Simulation summary

- WPtPd in Imm2, neutral Pd-on-W antisite, biaxially strained by -1.2% in the (001) plane (ordered-cell indices), supercell of 27 atoms, chemical potentials of the pure elements: AM05 (remark: doubtful: it includes the strain energy of another functional's geometry) defect formation enthalpy ΔHf 0.67 eV
- In, (001) film, about 12 Å thick, with Ti for the outermost In: PBEsol net magnetic moment μ 0.44 Bohr magnetons per atom
- CoNiSi4 in C2/m, (001) surface plane, 12.9 Å slab: r2SCAN computed E_gap 0.00 eV
- PbGeO4 in Pmn2_1: AM05 V/N 12.1 Å³/atom
- Hf3Zr2N5 in R-3m, neutral Zr vacancy, 30-atom supercell: r2SCAN mean radial displacement of the defect's first coordination shell (positive outward) 0.056 Å, maximum host-atom displacement 0.080 Å
- rock-salt magnesium monoxide, (110) surface plane, 8.8 Å slab: HSE06@PBE computed E_gap 3.75 eV; vs measured: bulk MgO (rock-salt, Fm-3m): band gap = 8.0 eV (approximate value)
- gallium monophosphide in R-3m, neutral P-on-Ga antisite, +0.75% biaxial (0001) strain, 28-atom supercell, P-rich conditions: PW91 (remark: doubtful: it includes the strain energy of another functional's geometry) defect formation enthalpy ΔHf 1.50 eV
- delta-Pd2Al3, (0001) surface plane, 10.4 Å slab: r2SCAN density of states N(E) averaged over approximately EF ± 0.2 eV 0.201 states/eV per atom
- Ag2LiCl2Br in P3m1, (11-20) surface, 7.7 Å film: HSE06 computed min. direct gap 3.471 eV
- NaLiBa5CaN2 in Amm2: r2SCAN density of states N(E) averaged over approximately EF ± 0.4 eV 0.687 states/eV per atom
- θ-aluminum(III) oxide, (110) surface plane, 5.7 Å slab: PBEsol conduction band minimum below the vacuum level 3.40 eV; vs measured: Al2O3 (amorphous): electron affinity = 3 eV
- MnP-type PtGe in Pnma, (100) surface, 8.6 Å film: PBEsol average nearest-neighbor distance 2.475 Å, film thickness (nucleus to nucleus) 7.701 Å, shortest interatomic distance 2.439 Å
- 2H-carborundum, (10-10) surface plane, H-capped slab of thickness 5.4 Å: LDA conduction band minimum below the vacuum level 1.61 eV
- MoWN2 in P-6m2, substitutional Sn impurity at the Mo site (site 1 of 2), x_Sn = 16.7%: r2SCAN density of states N(E) averaged over approximately EF ± 0.4 eV 0.466 states/eV per atom
- KTlCl2 in P4/mmm: PBE static dielectric constant 14.6
- ScMo2Ga4 in I4/mmm, (101) surface plane, 4.1 Å slab: MACE-MPA-0 (machine-learned potential) E_surf 1.38 J/m²
- SnPtSe4 in P-3m1: PBE density of states N(E) averaged over approximately EF ± 0.4 eV 0.210 states/eV per atom
- CoCu in P-3m1, (10-10) surface plane, 4.4 Å slab: MACE-MPA-0 (machine-learned potential) E_surf 1.78 J/m²
- Hf2PS2Cl in Pm, 2D sheet, 4-layer stack: r2SCAN computed E_gap 0.31 eV
- titanium disulphide in Pca2_1, (100) surface plane, 12.2 Å slab: r2SCAN E_surf 0.78 J/m²
- NaAuPb in Fmmm: PBEsol unit cell dimension a 5.616 Å, unit-cell edge length b 9.762 Å, lattice parameter c 10.52 Å, theoretical density 9.836 g/cm^3, average nearest-neighbor distance 2.962 Å, shortest interatomic distance 2.808 Å
- In3Al2GaAs3Sb3 in P31m: PBEsol theoretical density 5.136 g/cm^3, average nearest-neighbor distance 2.610 Å, unit cell dimension a 7.437 Å, lattice parameter c 7.142 Å, avg. distance from Ga to its 4 NNs 2.593 Å, avg. distance from Al to its 4 NNs 2.594 Å
- Nb5VN3 in Cm, (010) surface, 9.1 Å film: PBE E_vac − EF 3.78 eV
- β-dimagnesium silicate, neutral Li in an interstitial position, 28-atom host supercell, chemical potentials taken from the elemental phases: rSCAN (remark: doubtful: it includes the strain energy of another functional's geometry) defect formation enthalpy ΔHf 3.14 eV